Sc4Pd2AuGa (R-3m), (10-10) surface, 4.0 Å film by r2SCAN+SOC -> work function Φ 3.3 eV
Ti3Cu4Si2 (P-62m), (10-10) surface, 20.9 Å film by LDA -> work function Φ 3.9 eV
orthorhombic Pt4Pd3 (Immm), (010) slab, 7.8 Å thick by PBEsol -> work function Φ 5.5 eV
tetragonal Y2Pd2Al (P4/mbm), (100) slab, 11.1 Å thick by HSE06 -> work function Φ 3.0 eV
AuRhO2 (P63/mmc), (10-10) surface, 13.3 Å film by PBEsol (remark: doubtful) -> work function Φ 4.9 eV
Fe2CoNi3 (P-3m1), (11-20) surface, 4.9 Å film by HSEsol (remark: doubtful: the cells may be in different spin or electronic states, so their differences needn't come from the stated change) -> work function Φ 4.0 eV
tetragonal IrCoNi2Al4 (I4mm), (100) slab, 8.0 Å thick by HSE06 -> work function Φ 5.0 eV
hexagonal Ca2Mg3Zn (P63/mmc), (10-10) slab, 10.6 Å thick by r2SCAN -> work function Φ 3.2 eV
tetragonal Pt5Cu (P4/mmm), (110) slab, 5.8 Å thick by PBEsol -> work function Φ 5.7 eV
hexagonal Y3NiAl3Ge2 (P-62m), (10-10) slab, 11.9 Å thick by GAM -> work function Φ 3.1 eV
tetragonal Zn2InAl2 (I4/mmm), (100) slab, 9.9 Å thick by r2SCAN+SOC -> work function Φ 4.5 eV
tetragonal AgCu5 (P4/mmm), (110) slab, 7.5 Å thick by r2SCAN -> work function Φ 4.5 eV
tetragonal ScZrS (P4/nmm), (100) slab, 7.2 Å thick by SG4 -> work function Φ 3.3 eV
tetragonal MnPd4 (I4/m), (110) slab, 8.6 Å thick by r2SCAN (remark: not the ground state) -> work function Φ 4.8 eV
B19 TiAu (Pmma), (100) slab, 13.8 Å thick by PBEsol -> work function Φ 4.6 eV
Z-phase TaCrN, (110) slab, 8.5 Å thick by PBEsol -> work function Φ 3.8 eV